We ran r²SCAN with independent particles and HSE06's gap, where absorption reaches 1 per μm on Hg2AsO3 (space group P-31m, trigonal) (remark: by direct transitions alone, 0.55 eV above the indirect gap) and found that its photon energy at which absorption reaches 1 per μm is 1.91 eV.
When CuBe4O5 (space group P42/mmc, tetragonal) is calculated with r²SCAN+U, with HSE06's ε∞, the highest vibration at Γ, with the longitudinal shift is 1076 cm⁻¹ and the width of negative permittivity between 770 and 1250 cm⁻¹ is 212 cm⁻¹.
We ran DFT-r2SCAN on Cu4Cd2Zn (space group R-3, rhombohedral) and found that its net moment is 0.00 μB/atom.
We ran r²SCAN+rVV10 on the (101) facet of CsGaSb4 (space group Pnma, orthorhombic) and found that its surface energy is 0.54 J/m2.
When LiCaSb (space group Pnma) is calculated with DFT-r2SCAN, the volume is 24.6 Å³/atom.
We ran DFT-HSE06 on PbThTeO6 (space group P212121, orthorhombic) and found that its calculated least direct gap is 4.30 eV.
When Hf2ZrB4C (space group R-3m, rhombohedral) is calculated with DFT-r2SCAN, the density is 9.77 g/cm³, the energy above competing phases is 26 meV/atom, the cohesive energy is 7.39 eV/atom and the states at Fermi level is 0.10 per eV per atom.
We ran DFT-r2SCAN on NiRh2ZrO6 (space group R3, rhombohedral) and found that its volume is 11.0 Å³/atom.
When AuGaS2 (space group Fdd2) is calculated with r²SCANh, the calculated band gap is 2.59 eV.
We ran AMSET without the carriers' screening of phonons (r²SCAN's bands fitted to HSE06's, with spin-orbit coupling) on KTl3Cu4O4 (space group Cm, monoclinic) (temperature: 300, bands: hse06, carriers: holes, doping: 19) and found that its mobility of holes at 300 K by AMSET is 6 cm²/(V s), its mobility of holes at 300 K by AMSET along the second-best axis is 7 cm²/(V s), its share of polar phonons in the pure crystal's scattering of holes at 300 K is 96 %, its rate at which polar phonons scatter holes in the pure crystal at 300 K is 210.2 per ps, its mobility with 10¹⁹ holes per cm³ at 300 K by AMSET is 5 cm²/(V s) and its conductivity with 10¹⁹ holes per cm³ at 300 K by AMSET is 8 S/cm.
We ran r²SCAN with independent particles and HSE06's gap on MoO2Cl2 (molybdenum dichloride dioxide) (space group Cmc21, orthorhombic) and found that its Abbe number is 10.5, its spread of the onset of absorption between polarisations is 0.25 eV, its electronic permittivity by independent particles is 4.50, its limiting solar efficiency of a film 500 nm thick is 1.1 % and its absorption coefficient at 589 nm is 0.00 per μm.
We ran DFT-r2SCAN on the (11-1) facet of K4ZnOS2 (space group P21/c, monoclinic) and found that its ionization energy is 3.12 eV.